DFT results

- reaction Hf(cyclo[CCHCHCHCH])(Cp)* → Hf(Cp)* + cyclo[CCHCHCHCH]* on Si-terminated HfSi(210) (axes b < c < a): rev-vdW-DF2 Hf-C bond length in the transition state (breaking bond) 2.87 angstrom, magnitude of the TS imaginary frequency with the slab atoms held fixed 45 1/cm, net charge on the adsorbate at the saddle point (Bader partitioning) -0.70 e, ΔE_ZPE‡ for the forward reaction 0.00 eV